| formula | symmetry | system | functional | result |
|---|---|---|---|---|
| Pb5GeO8 | P-1 | +2% biaxial strain in the (001) plane | HSE06+BSE | binding energy of the lowest Q = 0 exciton 0.413 eV; n at 589 nm including e–h interaction 2.753 |
| ZrAl2PbO6 | R32 | - | G0W0+BSE | binding energy of the lowest Q = 0 exciton 0.545 eV; optical gap (lowest bright exciton) 3.893 eV; n at 589 nm including e–h interaction 2.311 |
| ScYC3N6 | Cm | - | HSE06+BSE | binding energy of the lowest Q = 0 exciton 0.778 eV; optical gap (lowest bright exciton) 2.679 eV; reflectance at 589 nm 16.94 %; n(589 nm) 2.399 |
| BaBi2Al2O7 | R32 | -1% uniaxial strain along [0001] | HSE06+BSE | binding energy of the lowest Q = 0 exciton 0.746 eV; optical gap (lowest bright exciton) 3.903 eV; n at 589 nm including e–h interaction 2.028 |